Calculated properties

pristine α-Al2O3(0001), surface Al atom (bonded to 3 O, and to N of the adsorbate; 0.3 Å above the adsorbate-free surface's top heavy atom) beside intact adsorbed NH3, surface coverage 0.73 nm⁻² by r²SCAN ΔSCF on r²SCAN+rVV10 geometries => Al 2p3/2 core-level shift with respect to the substrate line -0.26 eV, initial-state Al 2p3/2 chemical shift referenced to the substrate signal -0.72 eV, final-state relaxation term in BE(Al 2p3/2) − BE(substrate Al 2p3/2) 0.46 eV